RhIrPt2 (P4mm, No. 99), 193Ir Mössbauer parameters
functional: r²SCAN
iridium quadrupole splitting Δ: -0.15 mm/s
principal EFG component V_zz at the Ir site: -0.97 ×10²¹ V/m²
η of the EFG at Ir: 0.00

TaTe2(20-1) [C2/m] contact on PbSe(110) [Fm-3m]
functional: r2SCAN+rVV10 with HSE06 band edges
remark: this method failed a lab check: a barrier's change between two metals on one substrate
E_c − E_F at the interface: 0.12 eV
E_F − E_v at the interface: 0.03 eV